Computed values

TASK predicts that GaIn₂SbAs₂ (No. 119) has a m_e* of 0.03 m_e.
r2SCAN+D3(BJ)-ATM gives Al7As6Sb (R3m) (remark: doubtful: it includes the strain energy of another functional's geometry) a heat of formation of -0.53 eV/atom.
HISS predicts that ScPd2Sb (I4/mmm) has a N(E) within ~0.2 eV of E_F of 0.114 states/eV per atom.
HSE06 hybrid DFT gives Rh₄TiHf₃P₄ (No. 215) a computed smallest direct gap of 1.891 eV.
MGGAC gives MnFrBr₃ (No. 194) (remark: not the ground state; doubtful) a harmonic mean of the directional hole effective masses of 1.555 m_e.
HSE06 hybrid DFT predicts that CdNaCsO₂ (No. 12) has a computed smallest direct gap of 2.692 eV.
HISS gives GaV₃O₆ (No. 146) a volume per atom of 9.9 Å3/atom.
r2SCAN meta-GGA predicts that BiZrHf (No. 139) (remark: without LO-TO splitting) has an ω_max(Γ) of 244 1/cm.